Computed values

Within optB88-vdW//r2SCAN+rVV10, the reaction Hf(MeCp)2Me(OMe) → Hf(MeCp)2(OMe)* + Me* (Hf(MeCp)2Me(OMe) = methoxo(methyl)bis(methylcyclopentadienyl)hafnium) at a full inhibitor layer of butylphosphonic acid (bound by BuPO3H2 → PC4H10O3* + ½ H2; 5.7 per nm²), less one molecule per cell, on Ru(0001) (clean surface) (cell footprint 1.57 nm²) (remark: not checked against measurements; a surface atom is drawn up, over an unknown barrier; from a constrained structure, not a true saddle; its electronic state is in doubt; the reference layer relaxed to a lower form) is found to have a transition-state energy (relative to the separated reactants) of 6.48 eV, an activation barrier (from the adsorbed state) of 7.57 eV and a shift of the transition-state energy by the inhibitor (inhibited less uninhibited surface, each at its best site) of 7.79 eV.